Cl added to a regular As-As bond near the interface of Al2O3 on the As-terminated (001) face of In0.5Ga0.5As, interface 1 (Al2O3 on the upper As-terminated In0.5Ga0.5As(001) face), 1.2 Å into the In0.5Ga0.5As
functional: HSE06
remark: one site in one model; one charge is only metastable; the passivant doesn't stay bonded at the defect; includes a wider rearrangement of the stack; this method missed its lab check
trap energy ET − EV for the +2/0 transition, with respect to the In0.5Ga0.5As valence band: -0.43 eV
trap energy ET − EV for the +1/0 transition, with respect to the In0.5Ga0.5As valence band: -0.61 eV

gaseous Ti(OMe)2, name: dimethoxotitanium
functional: G0W0@ωB97X-D3(BJ)//ωB97X-D3(BJ)
remark: not checked against measurements
negative of the energy of occupied level 1 relative to vacuum, counted from the highest, degenerate levels grouped: 6.6 eV
negative of the energy of occupied level 2 relative to vacuum, counted from the highest, degenerate levels grouped: 7.8 eV
negative of the energy of occupied level 3 relative to vacuum, counted from the highest, degenerate levels grouped: 10.2 eV
negative of the energy of occupied level 4 relative to vacuum, counted from the highest, degenerate levels grouped: 10.7 eV
negative of the energy of occupied level 5 relative to vacuum, counted from the highest, degenerate levels grouped: 14.3 eV
negative of the energy of occupied level 6 relative to vacuum, counted from the highest, degenerate levels grouped: 15.2 eV

B4 zinc oxide, Pd replacing Zn, charge +1, spin 3/2, about C3v symmetry, nucleus: Zn with 4 O at 1.96 to 2.01 Å, 3.29 Å from the atom with the most spin, mean of 3 alike
functional: r2SCAN on HSE06 geometries
eQV_zz/h (⁶⁷Zn): 9.24 MHz
Voronoi spin population of the atom: 0.006 electrons

SiO2 on Si0.75Ge0.25(001) pseudomorphic to Si, Si dangling bond (backed by two Si and one Ge, a centre of the Pb family) with B in place of the Si near the interface, d_int = 0.9 Å (in Si0.75Ge0.25, from interface #1)
functional: HSE06
remark: one site in one model; this method missed its lab check
trap energy ET − EV for the 0/-1 transition, with respect to the Si0.75Ge0.25 valence band: 0.89 eV

amorphous Ga-Zn oxide (Ga:Zn = 1:5), Zn atom (bonded to 4 O; 3.16 Å from the defect) at an O vacancy (charge 0; the missing O was bonded to 4 Zn; nearest metals Zn at 1.6 Å, Zn at 1.7 Å, Zn at 1.9 Å, Zn at 2.4 Å and Zn at 3.1 Å)
functional: r²SCAN
remark: not checked against measurements; a learned potential made the glass; with the core hole its sign may differ
initial-state zinc 1s core-electron binding energy minus its mean value in the film without defects: -0.64 eV
initial-state ΔBE(Zn 1s) vs. the same atom without the defect: 0.06 eV

individual Zn adatom at the Cu(111) B-step with triangular microfacets
functional: r2SCAN+rVV10
remark: this method missed its lab check on metal adatoms
adatom binding energy at the foot of the step, relative to the free atom (negative if bound): -2.156 eV

otherwise clean Si(001)-2×1, with its top layer of Ge, reaction CH2CH(CH3)2* → H* + CH2C(CH3)2(g) (β-hydride elimination; the group's β H atom goes to a surface Ge atom that is two bonds from its site) at the two atoms of one dimer (Ge-CH2CH(CH3)2 and Ge-H), 2.36 nm² cell
functional: r2SCAN+rVV10
remark: a state with two lone dangling bonds may have a lower, spin-polarized form
length of the newly formed H–Ge bond in the product: 1.54 Å

amorphous Ga-Zn mixed oxide with a molar Ga-to-Zn ratio of 1:1, O atom (bonded to 2 Ga and 1 Zn; 2.51 Å from the defect) at an O vacancy holding one H (charge +1; as H on metal; the missing O was bonded to 1 Ga and 2 Zn; nearest metals Zn at 1.6 Å, Zn at 1.9 Å, Ga at 2.8 Å, Ga at 3.2 Å and Ga at 3.4 Å)
functional: HSE06 on r2SCAN geometries
remark: such values missed their lab check; a learned potential made the glass; includes a lasting rearrangement of the glass
C_Q (e²qQ/h) of ¹⁷O: 4.58 MHz